Calculated properties

## GaAlSeS [No. 156], ε_biax = -3% in the (0001) plane, all other strains zero
r2SCAN+rVV10 results
strain energy per atom: 19.86 meV per atom
average in-plane normal stress (+ tensile, − compressive): -4.832 GPa